Simulation summary

Compound & Case & Theory & Remark & Co-Co bond length (min) [Å] & Largest bonded Co–Co distance [Å] & r(Co_surf–C_ads) [Å] \\
\hline
clean (0001) surface of cobalt & surface Co atom (bonded to 9 Co, and to C of the adsorbate; 0.1 Å above the adsorbate-free surface's top heavy atom; one of 3 alike) beside reacted SiMe3(NHSiMe3) (split into C5H16NSi2 (on Co) and CH3 (on Co)), 0.68 nm⁻² coverage & r²SCAN+rVV10 & other products may be lower & 2.43 & 2.49 & 2.16 \\